First-principles data

Q: What does r2SCAN give for N_O near the a-Al2O3/a-InGa3Zn2O8 interface (site in the amorphous InGa3Zn2O8 film, 6.3 Å off interface 1, bonds to 1 gallium, 2 indium and 1 zinc) (remark: one site in one model; shallow levels aren't counted; includes a wider rearrangement of the stack; a lower state of another sort isn't counted; a more oxidized form may be more stable)?
A: The thermodynamically stable charge state with E_F at the valence band maximum of amorphous InGa3Zn2O8 is 5 e and the stable charge state at the CBM of amorphous InGa3Zn2O8 is -1 e.